Computed values

formula, system, functional, remark, bond length Xe-Ti (to the surface) [Å], height above the adsorbate-free surface's top heavy atom [Å]
clean TiN(100) slab, "Xe atom (bonded to Ti of the surface) of reacted XeF2 (split into Xe (on Ti) and 2 × F (on Ti)), surface coverage 0.86 nm⁻²", r²SCAN+rVV10, other products may be lower, 3.26, 3.1